r2SCAN gives a lattice O atom given an initial recoil energy in silica (α-quartz type, PKA coordinated by 2 Si, 180-atom supercell, 0 K, recoil direction [-0.78 1 -0.22 -0.16], 89° from the direction to a bonded neighbor, impact parameter 0.8 Å with the O atom 3.5 Å ahead, PKA energy 13.1 eV, single trajectory) (remark: not checked against measurements) an energy stored in the relaxed damage of 7.59 eV. r2SCAN gives B migration by the interstitial mechanism in NiSi (Pnma) (at the highest saddle for diffusion in three dimensions, B next to 2 Ni and 2 Si) a vibrational energy ħω of B in the fixed host (lower of two modes across the path) of 82 meV and a vibrational energy ħω of B in the fixed host (higher of two modes across the path) of 114 meV. r2SCAN+rVV10//rev-vdW-DF2 gives CCCH2CH(O)O(ads) → CCCH2CHO(ads) + O(ads) on the W(110) surface (remark: not checked against measurements) a reaction energy (each species adsorbed separately) of -0.93 eV. one-shot HSE06 on r2SCAN+rVV10 orbitals and geometries predicts that a Pca2_1 HfO2 (111) slab in vacuum (8 cation layers) (polar axis along c, 4 H2O adsorbed on each surface per 45 Å² cell) (remark: not checked against measurements; some molecules are loosely bound and turn easily; sensitive to the arrangement of H) has a change in ionisation energy from the bare film (from the bulk band edge, mean of both faces) of -1.53 eV. r2SCAN predicts that interstitial C at the coincidence interface of tetragonal MoSi2(110) with bcc Ta(110) (one solute atom per 1.06 nm², matched at 3:7 surface cells, rotated by 24.7°, Ta strained by 1.4% and -3.1%) (remark: not checked against measurements; an idealized interface, with no sites tried inside the Ta; the conductor would break within itself first) has a free-surface segregation energy from an interstitial site in bulk MoSi2 (negative if bound) (solute on the MoSi2 fracture surface) of -4.31 eV. r2SCAN+rVV10//rev-vdW-DF2 predicts that Al(CH3CH(CH2)CH3)3* + Ti(CH3)Cl3* → Al(CH3CH(CH2)CH3)3Cl* + Ti(CH3)Cl2* on the Al-terminated γ-TiAl(110) surface (remark: this method puts whole depositions too far uphill; the energy of spin polarization is rev-vdW-DF2's; the slab's lower magnetic state isn't used) has a reaction energy (each species adsorbed separately) of 0.48 eV. ωB97M-V//r2SCAN+rVV10 predicts that the reaction O-H* + Ru(dmpd)2 → O-Ru(dmpd)* + Hdmpd (Ru(dmpd)2 = bis(2,4-dimethylpentadienyl)ruthenium) on amorphous Ta2O5 with 4.7 OH/nm² (in-plane cell area 1.27 nm²) (remark: not checked against measurements; one patch of a glass that a learned potential made; the slab has a lower form) has a reaction energy (from the separated reactants to the separated products) of 0.03 eV. r2SCAN+rVV10 gives wurtzite ZnO doped with 33.3% Cd on the cation sites (fully relaxed, single Zn32Cd16O48 SQS, single domain) (remark: not checked against measurements) an elastic constant C11 of 178 GPa, an elastic constant C12 of 122 GPa, an elastic constant C13 of 111 GPa, an elastic constant C33 of 174 GPa and an elastic constant C44 of 28 GPa. PBE0-D4//rev-vdW-DF2 predicts that solid Ir(C15H26P)(CO) (C15H26P has SMILES CCP(CC)CC[c-]1c(C)c(C)c(C)c1C) (crystal of discrete molecules packed in P21/c, 4 f.u. in the primitive cell) (remark: the same calculation in rev-vdW-DF2 missed its lab check on differences between like compounds) has a static sublimation energy (no vibrations) of 119.7 kJ/mol, a sublimation enthalpy at 298 K (estimated as the static energy minus 2RT) of 114.7 kJ/mol and a D4 dispersion part of the static sublimation energy of 123.9 kJ/mol. PBEsol predicts that B3 (zinc blende) GaN substitutionally doped with 8.33 cation% Be and 8.33 anion% O (unstressed, disorder represented by a single Ga44Be4N44O4 quasirandom cell) (remark: not checked against measurements) has a lattice constant a of 4.456 Å. transition-state theory on HSE06-D3(BJ)//r2SCAN+rVV10 with a CCSD(T) cluster correction gives the etch step (*Si)GeH2F + HF(g) + H2O(g) → *SiH + GeH2F2(g) + H2O(g) (HF breaking the last Ge-Si back bond, with H2O as the proton's relay) on Si(111) with a monolayer of H (one on each outermost Si atom) (A_cell = 1.15 nm²) (remark: r2SCAN+rVV10 missed its lab check on barriers) a log10 of the rate constant of crossing the barrier in s⁻¹ (from the adsorbed state, 25 °C) of -27.9, a log10 of the rate constant of crossing the barrier in s⁻¹ (from the adsorbed state, 250 °C) of -11.5 and a log10 of the rate constant of crossing the barrier in s⁻¹ (from the adsorbed state, 600 °C) of -2.8. LAK on r2SCAN geometries predicts that a metal with a share of the trapped electrons at an O vacancy (charge 0) in a-InGaZnO4 obtained at a quenching rate of 3 K ps⁻¹ (remark: such values missed their lab check, which had only other elements; a learned potential made the glass; some sites may ionize in a larger cell; some sites include a lasting rearrangement of the glass) has a size of the quadrupole coupling C_Q of ¹¹⁵In (mean over 18 sites where that is In) of 265 MHz, a size of the quadrupole coupling C_Q of ¹¹⁵In (lowest of 18 sites where that is In) of 74 MHz, a size of the quadrupole coupling C_Q of ¹¹⁵In (highest of 18 sites where that is In) of 482 MHz, a scatter (1σ) of the size of the quadrupole coupling C_Q of ¹¹⁵In (over 18 sites where that is In) of 119 MHz, a size of the quadrupole coupling C_Q of ¹¹⁵In (mean over the 8 sites where it's bonded to 4 O) of 273 MHz and a size of the quadrupole coupling C_Q of ¹¹⁵In (mean over the 8 sites where it's bonded to 5 O) of 212 MHz. r2SCAN on r2SCAN+rVV10 geometries gives a surface Al atom (bonded to 3 N, and to O of the adsorbate; level with the adsorbate-free surface's top heavy atom; Al-N 1.84 to 1.89 Å, Al-adsorbate O 1.83 Å) beside reacted acetic acid (split into C2H3O2 (on Al) and H (on N)) on bare AlN(10-10) (coverage 1.08 per nm²) (remark: other products may be lower) a Bader charge of Al (ground state) of 2.43 e and a Bader charge of Al (with the core hole, counting its charge) of 2.77 e. r2SCAN predicts that an O atom (neighbours Ga at 1.85 Å (which has 5 O), Ga at 1.89 Å (5 O), Ga at 1.89 Å (5 O); 3.82 Å from the defect) at an O vacancy holding one H (charge -1; as H on metal; the missing O was bonded to 2 Ga and 1 Zn; nearest metals Ga at 1.2 Å, Ga at 1.8 Å, Zn at 2.5 Å, Ga at 3.3 Å and Ga at 3.3 Å) in amorphous Ga-Zn oxide (Ga:Zn = 5:1) (remark: not checked against measurements; a learned potential made the glass; metals trap two of the electrons, and in HSE06 such forms are almost never as stable as charge +1; without the cell's charged background, about 0.2 eV higher per unit of positive charge; with the core hole its sign may differ) has an initial-state O 1s binding-energy shift (relative to its element's mean in the defect-free film) of -0.28 eV and an initial-state O 1s binding-energy shift (relative to the same atom without the defect) of -0.60 eV. HSE06 on r2SCAN geometries gives an O atom (bonded to 4 In; to 3 In and 1 Ga without the defect; 2.18 Å from the defect) at an O vacancy holding one H (charge -1; as H on metal; the missing O was bonded to 3 In and 1 Ga; nearest metals Ga at 1.4 Å, In at 2.0 Å, In at 2.5 Å, In at 3.6 Å and Ga at 3.9 Å) in amorphous In-Ga-Zn oxide (In:Ga:Zn = 3:1:1) (remark: such values missed their lab check; a learned potential made the glass; metals trap two of the electrons, and in HSE06 such forms are almost never as stable as charge +1) a quadrupole coupling C_Q of ¹⁷O of 3.64 MHz. PBE0-D3(BJ)//ωB97X-D3(BJ) predicts that the process GeClBr2(g) + e⁻ → GeClBr(g) + Br⁺(g) + 2e⁻ (remark: not checked against measurements) has a thermochemical threshold energy at 0 K of 13.32 eV.